Simulation summary

A sheet of GaTeCl (Pnnm) (1 layer) was studied in r2SCAN+D3(BJ)-ATM, where its hole effective mass mh* harmonically averaged over directions equals 0.304 m0.
Within rev-vdW-DF2, the (11-20) Ge3SiSn2 surface (P3m1) (8.4 Å thick hydrogen-passivated film) (remark: doubtful: it includes the strain energy of another functional's geometry) is found to have a γ (relative to bulk and molecular H2) of 0.405 J/m².
Within DFT (r2SCAN), a neutral Ga vacancy in Ag2AlGaS4 (I-4) (32-atom cell) is found to have a net magnetic moment of the simulation cell (spin only) of 2.999 Bohr magnetons and a maximum site-projected spin moment of 0.246 Bohr magnetons.
Fe substituting for W in WMoTe4 (P-6m2) (1 in 4) was studied in vdW-DF-cx, where its net magnetic moment of the simulation cell (spin only) equals 2 Bohr magnetons and its maximum site-projected spin moment equals 2.099 Bohr magnetons.